Ba3Zn10In (Immm) / r²SCAN / principal component of the electric field gradient at the indium site -9.34 ×10²¹ V/m² / asymmetry parameter η of the In EFG tensor 0.30 / magnitude of CQ(In) 174 MHz / In NQR frequency ν_NQR (highest line) 28.8 MHz
Ir6Zn5Sn (Immm) / r²SCAN / density of states at the Fermi energy including spin-orbit interaction 0.35 per eV per atom
K2BaCaCl6 (P21/c, #14) / r²SCAN+rVV10 / formation energy from the elements -2.63 eV/atom
Ca2MgPt2Ga3 (Cm) / r²SCAN / B0 64 GPa
Li2GaAlO4 (Pmn21) / r²SCAN / formation energy from the elements -2.58 eV/atom
Mg3Ga (I4/mmm, #139) / r²SCAN / real relative permittivity (n² − k²) at 633 nm -36 / optical dielectric constant (imaginary part, 633 nm) 20
ZnNiF5 (P21/c, #14) / r²SCAN+U shifted to the HSE06 gap / refractive index extrapolated to infinite wavelength 1.74 / optical permittivity ε_opt 3.02 / optical constant n at 589 nm 1.81 / double refraction at long wavelengths 0.243 / optical anisotropy Δn (589 nm) 0.304 / Abbe's number 13
BaSr2F8 (Immm, #71) / r²SCAN / C44 37.0 GPa / C55 12.2 GPa / C66 40.5 GPa